Computed values

[r2SCAN] ScRh6As4 in #187: shear modulus = 57 GPa, Young's modulus = 156 GPa
[HSE06] CuCl2 (cupric chloride) in #58: calculated least direct gap = 3.20 eV